DFT results

Crystal; Symmetry; Case; Method; Remark; ΔH_f [eV atom⁻¹]
Sb2S2Te; R-3m; sheet, 1 layer; PET-OMat-S+D3(BJ) (machine-learned potential); -; -0.15
Bi2Fe4O9; Pbam; -; r2SCAN; not the ground state; -1.48
Br4KOOs; C2/m, No. 12; 2D slab, 1 layer; HSE06+D3(BJ); doubtful: it includes the strain energy of another functional's geometry; -0.88
Hf5MnRh4; P4/mmm; -; MACE-MPA-0 (machine-learned potential); -; -0.77
FePtSb2Zr2; I-42d, No. 122; -; PBEsol; -; -0.85
CdLaMg5Y; P4/mmm, No. 123; -; r2SCAN; -; -0.15
Cd4Hf3O12Sn; P-1, No. 2; -; SevenNet-0 (machine-learned potential); -; -2.29
AgCa3Pd2; P4/mmm, No. 123; -; PET-OMat-S (machine-learned potential); -; -0.57
Ag5Au7; C2/m, No. 12; -; HSE06; doubtful: it includes the strain energy of another functional's geometry; -0.05
BiSb5Se6Te3; Cm, No. 8; 2D slab, 1 layer; rVV10; -; -0.12
SrPd2Sb; Pnma; -; TM; doubtful: it includes the strain energy of another functional's geometry; -0.76
L12 Fe3Ni; -; -; PET-OMat-S (machine-learned potential); -; 0.05
In3ScZr2; Cmmm, No. 65; -; LDA; doubtful: it includes the strain energy of another functional's geometry; -0.44
Mg2MoSe8W; P2, No. 3; -; TPSS; doubtful: it includes the strain energy of another functional's geometry; -0.46
CaSe4Y2; Imma, No. 74; -; PBEsol; -; -1.93
AgAuCu2; Pmmm, No. 47; -; r2SCAN; -; 0.02
As8Au3Ni; R-3, No. 148; -; r2SCAN; -; -0.07
FeNi2Pt2Si2; C2/m, No. 12; -; PBEsol; -; -0.49
Ge4Ir7Ni; C2/m, No. 12; -; HSE06; doubtful: it includes the strain energy of another functional's geometry; -0.21
BiIn3Te6; P21/m; -; r2SCAN+D3(BJ); -; -0.32
HgZn3SeTe3; R3m; -; PET-OMat-S (machine-learned potential); -; -0.41
Ti2IrSi2; C2/m; -; PET-OMAD-S (machine-learned potential); -; -0.89
Zr4CuGa; P4/mcc; -; r2SCAN+rVV10; -; -0.31
AlPt2Ti; P4/mmm, No. 123; -; PET-OMat-S (machine-learned potential); -; -0.96